{"compound": "clean (100) surface of MgO", "system": "reaction Mg* + 2 HCl(g) + TMEDA(g) → Mg vacancy holding 2 H + MgCl2(TMEDA)(g) (TMEDA = tetramethylethylenediamine) at a top Mg atom (originally bonded to 5 O), periodic surface cell, 1.41 nm² in area", "method": "rev-vdW-DF2//r2SCAN+rVV10", "remark": "not checked against measurements", "overall reaction energy per atom removed [eV]": -1.14}
{"compound": "alpha-AlF₃ (011̄2) slab with one surplus AlF₃ formula unit on the surface", "system": "reaction Al* + 3 F* + HBr(g) → AlF2Br(g) + HF(g) at the added Al atom (originally bonded to 5 F), periodic surface cell, 1.92 nm² in area", "method": "HSE06-D3(BJ)//r2SCAN+rVV10", "remark": "r2SCAN+rVV10 missed its lab check on which materials etch", "overall reaction energy per atom removed [eV]": 3.33}
{"compound": "(0001) facet of LaF₃", "system": "reaction La* + 3 F* + 3 HNMe2(g) → La vacancy + La(NMe2)3(g) + 3 HF(g) at a top La atom (originally bonded to 9 F), periodic surface cell, 1.33 nm² in area", "method": "HSE06-D3(BJ)//r2SCAN+rVV10", "remark": "r2SCAN+rVV10 missed its lab check on which materials etch", "overall reaction energy per atom removed [eV]": 10.22}
{"compound": "a-HfF₄", "system": "reaction Hf* + 4 F* + 2 SiCl4(g) → Hf vacancy + HfF2Cl2(g) + 2 SiFCl3(g) at a top Hf atom (originally bonded to 6 F), periodic surface cell, 1.39 nm² in area", "method": "rev-vdW-DF2//r2SCAN+rVV10", "remark": "r2SCAN+rVV10 missed its lab check on which materials etch; one site of one small amorphous model", "overall reaction energy per atom removed [eV]": 1.69}
{"compound": "chlorinated m-HfO₂(1̄11) with 9.2 Cl/nm²", "system": "reaction Hf* + 4 Cl* + 2 CO(g) → Hf vacancy + HfCl4(CO)2(g) at a top Hf atom (originally bonded to 4 O and 3 Cl), periodic surface cell, 1.31 nm² in area", "method": "RPBE//r2SCAN+rVV10", "remark": "not checked against measurements; includes the strain of a crowded layer; may include a rearrangement of the surface", "overall reaction energy per atom removed [eV]": -2.47}
{"compound": "amorphous ZrF4", "system": "reaction Zr* + 4 F* + SiCl4(g) → Zr vacancy + ZrF3Cl(g) + SiFCl3(g) at a top Zr atom (originally bonded to 6 F), 1.39 nm² cell", "method": "ωB97M-V//r2SCAN+rVV10", "remark": "r2SCAN+rVV10 missed its lab check on which materials etch; one site of one small amorphous model", "overall reaction energy per atom removed [eV]": 2.67}
{"compound": "clean (100) surface of CoO", "system": "reaction Co* + 2 HCOOH(g) → Co vacancy holding 2 H + Co(HCOO)2(g) at a top Co atom (originally bonded to 5 O), periodic surface cell, 1.42 nm² in area", "method": "HSE06-D3(BJ)//r2SCAN+rVV10", "remark": "r2SCAN+rVV10 missed its lab check on which materials etch; a structure isn't fully relaxed", "overall reaction energy per atom removed [eV]": 0.70}
{"compound": "bare amorphous Al₂O₃ surface", "system": "reaction Al* + 3 HCl(g) + 2 pyridine(g) → Al vacancy holding 3 H + AlCl3(py)2(g) (py = pyridine) at a top Al atom (originally bonded to 3 O), periodic surface cell, 1.11 nm² in area", "method": "ωB97M-V//r2SCAN+rVV10", "remark": "not checked against measurements; one patch of a glass that a learned potential made", "overall reaction energy per atom removed [eV]": -4.48}
{"compound": "fluorinated (010)-oriented beta-phase Ga₂O₃, fluorine areal density 11.6×10¹⁴ cm⁻²", "system": "reaction Ga* + 3 F* + SiBr4(g) → Ga vacancy + GaF2Br(g) + SiFBr3(g) at a top Ga atom (originally bonded to 3 F and 2 O), periodic surface cell, 1.37 nm² in area", "method": "rev-vdW-DF2//r2SCAN+rVV10", "remark": "r2SCAN+rVV10 missed its lab check on which materials etch; the surface is metastable, as it has a lower form", "overall reaction energy per atom removed [eV]": 2.95}
{"compound": "(100) face of β-ZrF₄", "system": "reaction Zr* + 4 F* + 4 Hhfac(g) → Zr vacancy + Zr(hfac)4(g) + 4 HF(g) at a top Zr atom (originally bonded to 6 F), periodic surface cell, 1.54 nm² in area", "method": "ωB97M-V//r2SCAN+rVV10", "remark": "r2SCAN+rVV10 missed its lab check on which materials etch", "overall reaction energy per atom removed [eV]": 2.70}
{"compound": "clean rutile TiO₂(110) surface", "system": "reaction Ti* + 4 HCOOH(g) → Ti vacancy holding 4 H + Ti(HCOO)4(g) at a top Ti atom (originally bonded to 5 O), periodic surface cell, 1.15 nm² in area", "method": "ωB97M-V//r2SCAN+rVV10", "remark": "r2SCAN+rVV10 missed its lab check on which materials etch; sensitive to the slab's thickness", "overall reaction energy per atom removed [eV]": -0.91}
{"compound": "(101̄4) facet of NiCl₂", "system": "reaction Ni* + 2 Cl* + N2H4(g) → Ni vacancy + NiCl2(N2H4)(g) at a top Ni atom (originally bonded to 5 Cl), periodic surface cell, 1.44 nm² in area", "method": "ωB97M-V//r2SCAN+rVV10", "remark": "not checked against measurements", "overall reaction energy per atom removed [eV]": 2.16}
{"compound": "surface-fluorinated rutile-type SnO₂(110) with an areal F density of 9.3 nm⁻²", "system": "reaction Sn* + 4 F* + SiCl4(g) → Sn vacancy + SnF3Cl(g) + SiFCl3(g) at a top Sn atom (originally bonded to 5 O and 1 F), periodic surface cell, 1.29 nm² in area", "method": "HSE06-D3(BJ)//r2SCAN+rVV10", "remark": "r2SCAN+rVV10 missed its lab check on which materials etch; sensitive to the slab's thickness", "overall reaction energy per atom removed [eV]": 4.80}
{"compound": "clean bixbyite In₂O₃(111)", "system": "reaction In* + 3 Htfac(g) → In vacancy holding 3 H + In(tfac)3(g) (tfac = trifluoroacetylacetonate) at a top In atom (originally bonded to 5 O), periodic surface cell, 1.78 nm² in area", "method": "rev-vdW-DF2//r2SCAN+rVV10", "remark": "r2SCAN+rVV10 missed its lab check on which materials etch", "overall reaction energy per atom removed [eV]": -0.88}
{"compound": "InF3(01-12)", "system": "reaction In* + 3 F* + 2 HNMe2(g) → In vacancy + InF(NMe2)2(g) + 2 HF(g) at a top In atom (originally bonded to 6 F), 1.17 nm² cell", "method": "rev-vdW-DF2//r2SCAN+rVV10", "remark": "r2SCAN+rVV10 missed its lab check on which materials etch", "overall reaction energy per atom removed [eV]": 5.12}
{"compound": "bulk solid GaF₃", "space_group": "R-3c", "system": "etch reaction GaF3(s) + 2 HNMe2(g) → GaF(NMe2)2(g) + 2 HF(g)", "method": "ωB97M-V//r2SCAN+rVV10", "remark": "only r2SCAN+rVV10 has a lab check's verdict", "overall reaction energy per atom removed [eV]": 3.47}
{"compound": "bulk solid CoCl₂", "space_group": "R-3m", "system": "etch reaction CoCl2(s) + 2 NH3(g) → CoCl2(NH3)2(g)", "method": "RPBE//r2SCAN+rVV10", "remark": "only r2SCAN+rVV10 has a lab check's verdict; another spin state is close in energy", "overall reaction energy per atom removed [eV]": -0.84}
{"compound": "bulk solid YF₃", "space_group": "Pnma", "system": "etch reaction YF3(s) + TMEDA(g) → YF3(TMEDA)(g) (TMEDA = tetramethylethylenediamine)", "method": "RPBE//r2SCAN+rVV10", "remark": "only r2SCAN+rVV10 has a lab check's verdict", "overall reaction energy per atom removed [eV]": 1.11}
{"compound": "(110) facet of ZnF₂", "system": "reaction Zn* + 2 F* + 2 CO(g) → Zn vacancy + ZnF2(CO)2(g) at a top Zn atom (originally bonded to 5 F), periodic surface cell, 1.65 nm² in area", "method": "rev-vdW-DF2//r2SCAN+rVV10", "remark": "not checked against measurements", "overall reaction energy per atom removed [eV]": 2.71}
{"compound": "a-AlOF", "system": "reaction Al* + 3 F* + 3 Sn(acac)2(g) → Al vacancy + Al(acac)3(g) + 3 SnF(acac)(g) at a top Al atom (originally bonded to 4 F and 2 O), on a reconstructed surface, cell area 1.39 nm²", "method": "r2SCAN+rVV10", "remark": "this method missed its lab check on which materials etch; one site of one small amorphous model", "overall reaction energy per atom removed [eV]": 3.69}
{"compound": "bulk solid MgCl₂", "space_group": "R-3m", "system": "etch reaction MgCl2(s) + HCOOH(g) → MgCl(HCOO)(g) + HCl(g)", "method": "HSE06-D3(BJ)//r2SCAN+rVV10", "remark": "only r2SCAN+rVV10 has a lab check's verdict", "overall reaction energy per atom removed [eV]": 2.60}
{"compound": "fluorinated (1̄11)-oriented slab of monoclinic ZrO₂ with 18.0 × 10¹⁴ fluorine atoms per cm²", "system": "reaction Zr* + 4 F* + 2 HI(g) → Zr vacancy + ZrF2I2(g) + 2 HF(g) at a top Zr atom (originally bonded to already come out onto the surface, 6.4 Å from its site, and has 6 F), on a reconstructed surface, cell area 1.33 nm²", "method": "HSE06-D3(BJ)//r2SCAN+rVV10", "remark": "r2SCAN+rVV10 missed its lab check on which materials etch; the surface has many rebuilt forms, and lower ones may exist; the surface is metastable, as it has a lower form", "overall reaction energy per atom removed [eV]": 2.90}